Simulation summary

β-InGaO₃(1 0 0), film 6.3 angstroms in thickness by PBEsol -> surface formation energy 0.47 J/m^2
IrPtSi₂(0 1 0) [P2₁/m], film 7.1 angstroms in thickness by LDA (remark: doubtful: it includes the strain energy of another functional's geometry) -> surface formation energy 2.44 J/m^2
CoNiAs2 [P-3m1], (11-20) surface, 7.2 Å film by PBE -> surface formation energy 0.98 J/m^2
TaVP₂(1 0 0) [Imm2], film 4.8 angstroms in thickness by PBEsol -> surface formation energy 3.02 J/m^2
HfZr₅N₆(1 0 0) [C2/m], film 13.8 angstroms in thickness by PBE -> surface formation energy 1.41 J/m^2
Sc₂TiSiO₇(0 1 0) [Cm], film 13.2 angstroms in thickness by SevenNet-0+D3(BJ) (machine-learned potential) -> surface formation energy 1.49 J/m^2
wurtzite HgSe [P63mc], (11-20) surface, 8.7 Å film by PBEsol -> surface formation energy 0.16 J/m^2
TaWMo(0 1 0) [Fmm2], film 6.9 angstroms in thickness by PET-OMat-S (machine-learned potential) -> surface formation energy 2.84 J/m^2
In₂Ga₂AlP₅(11-20) [R3m], film 4.0 angstroms in thickness by MACE-MPA-0 (machine-learned potential) -> surface formation energy 0.56 J/m^2
Zn2SSe [Pmc21], (010) surface, 20.5 Å film by PBEsol (remark: doubtful: it includes the strain energy of another functional's geometry) -> surface formation energy 0.47 J/m^2
ordered CdSe₀.₅Te₀.₅(11-20) [R3m], film 4.5 angstroms in thickness by PBEsol -> surface formation energy 0.24 J/m^2
α-Ga₂O₃(0001) [R-3c], film 11.2 angstroms in thickness by LDA (remark: doubtful: it includes the strain energy of another functional's geometry) -> surface formation energy 1.60 J/m^2
HfSnO4 [P21/m], (010) surface, 5.2 Å film by PBEsol -> surface formation energy 1.71 J/m^2
α-quartz SiO₂(0001) [P3₂21], film 5.4 angstroms in thickness by PBE+D3(BJ) (remark: doubtful: it includes the strain energy of another functional's geometry) -> surface formation energy 2.33 J/m^2; vs experimental value: SiO2 (quartz, P3121): mean surface energy = 0.78 J/m² (powder)
TiTaAl6 [C2/m], (010) surface, 3.8 Å film by PBE (remark: doubtful: it includes the strain energy of another functional's geometry) -> surface formation energy 1.99 J/m^2
AlB₃N₄(11-20) [P3m1], film 6.8 angstroms in thickness by PET-OMAD-S (machine-learned potential) -> surface formation energy 1.07 J/m^2
TiVSi2 [Cmmm], (010) surface, 4.2 Å film by PBEsol -> surface formation energy 1.42 J/m^2
PtNiSi₂(0 1 0) [Pmc2₁], film 5.8 angstroms in thickness by PET-OMat-S (machine-learned potential) -> surface formation energy 1.83 J/m^2
thortveitite-type Cd₂As₂O₇(1 1 0) [C2/m], film 16.4 angstroms in thickness by PBE (remark: doubtful: it includes the strain energy of another functional's geometry) -> surface formation energy 0.45 J/m^2
GaAl4P5 [R3m], (11-20) surface, 3.9 Å film by PET-OMAD-S (machine-learned potential) -> surface formation energy 0.83 J/m^2
TaPbS₂(11-20) [P6₃/mmc], film 8.4 angstroms in thickness by r²SCAN+SOC (remark: doubtful: it includes the strain energy of another functional's geometry) -> surface formation energy 1.11 J/m^2
ordered Mg₀.₅Zn₀.₅O(11-20) [P3m1], film 4.9 angstroms in thickness by optB86b-vdW (remark: doubtful: it includes the strain energy of another functional's geometry) -> surface formation energy 1.43 J/m^2
w-BN [P63mc], (11-20) surface, 3.8 Å film by non-SCC DFTB+LJ (tight binding) -> surface formation energy 1.68 J/m^2
hexagonal Gd₂O₃(0001), film 5.8 angstroms in thickness by PBE (remark: doubtful: it includes the strain energy of another functional's geometry) -> surface formation energy 0.64 J/m^2
WSiC₂(11-20) [P3m1], film 6.2 angstroms in thickness by PET-OMat-S (machine-learned potential) -> surface formation energy 1.85 J/m^2
MgO(0 0 1) [Fm-3m], film 17.0 angstroms in thickness by rigid-ion Morse (force field) -> surface formation energy 1.11 J/m^2; vs experimental value: surface energy = 1.2 J/m² ((001) face, extrapolated to 0 K)
Co₂Si(1 0 0) [Pnma], film 4.8 angstroms in thickness by PBEsol -> surface formation energy 2.51 J/m^2
CaPtGa(0 1 0) [Pnma], film 4.4 angstroms in thickness by r2SCAN -> surface formation energy 0.96 J/m^2
VW(0 1 0) [Cmmm], film 11.0 angstroms in thickness by PBE (remark: doubtful: it includes the strain energy of another functional's geometry) -> surface formation energy 2.86 J/m^2
FeB-type HfSi [Pnma], (010) surface, 3.8 Å film by PBEsol -> surface formation energy 2.18 J/m^2
ordered Zr₀.₅Ti₀.₅Si₂(0 1 0) [Amm2], film 7.2 angstroms in thickness by r2SCAN -> surface formation energy 2.02 J/m^2
TiGeSi(0 0 1) [C2/c], film 4.4 angstroms in thickness by PBE -> surface formation energy 1.51 J/m^2